Compound & Symmetry & System & Method & Remark & Result & experiment \\
\hline
InGa$_{2}$N$_{3}$ & No. 186 & aluminum at the gallium position (AlGa) (site 2 of 2), 1 in 12 & HSE06@PBE & - & computed widest gap in the density of states around E$_{F}$ 1.721 eV; computed gap between the highest occupied and lowest unoccupied levels 1.721 eV & - \\
Si$_{3}$H & - & 2D form, with Cl for the outermost H & r2SCAN meta-GGA & - & IP 5.85 eV & - \\
fcc Co & - & (110) surface plane, 5.0 Å film & CHGNet 0.3.0 (machine-learned potential) & - & surface energy σ 1.74 J m⁻² & Co (Fm-3m): mean surface energy 2.282 J/m² (high temperature, near melting point) \\
orthorhombic PtSi & Pnma & Zn substituting for Pt, 6.25% Zn & DFT-LDA & - & lattice constant a 5.559 Å; cell length b 3.598 Å; lattice constant c 5.905 Å; average distance from the impurity site to the 10 nearest atoms 2.642 Å; atomic volume change ΔΩ/Ω$_{0}$ 0.028 % & - \\
MnCo$_{2}$ & No. 164 & (0001) surface plane, 6.0 Å film & DFT (PBEsol) & doubtful & N(E$_{F}$) 1.513 states/eV per atom & - \\
In$_{2}$Al$_{3}$GaN$_{6}$ & No. 8 & - & DFT (PBE) & - & alloy formation enthalpy from the Cm parent compounds InGa$_{2}$N$_{3}$ and InAl$_{2}$N$_{3}$ 0.360 meV per atom & - \\
Mg$_{4}$SO$_{3}$ & No. 221 & - & DFT (PBE) & - & volume 12.0 Å3/atom & - \\
ScInN$_{2}$ & No. 156 & oxygen at the nitrogen position (ON) (next to 3 In and 1 Sc), under +3.6% of biaxial strain in the (0001) plane, 1 in 18 & DFT (PBE) & doubtful & lattice constant c 5.255 Å & - \\
TiSiC$_{2}$ & No. 156 & (11$\bar{2}$0) surface plane, 8.1 Å film & RPBE & - & electron affinity χ 3.18 eV & - \\
WMo$_{3}$ & No. 166 & neutral molybdenum on the tungsten site (MoW), 32-atom cell, W-rich & r2SCAN meta-GGA & doubtful: it includes the strain energy of another functional's geometry & defect formation energy -0.01 eV & - \\
NiFe & No. 166 & - & DFT (PBEsol) & - & density of states N(E) averaged over approximately E$_{F}$ ± 0.2 eV 0.847 states/eV per atom; mean magnitude of the group velocity on the Fermi surface 3.674 10⁵ m/s; spin polarisation in the vicinity of the Fermi level -52.13 %; largest atomic spin magnetic moment 2.483 Bohr magnetons & Fe0.5Ni0.5 (alloy, Fm-3m): ordered moment 2.6 μB (for Fe, neutron diffraction and magnetometry) \\
TaMo & No. 65 & (100) surface plane, 8.0 Å film & DFT (PBE) & - & density of states N(E) averaged over approximately E$_{F}$ ± 0.2 eV 1.104 states/eV per atom & - \\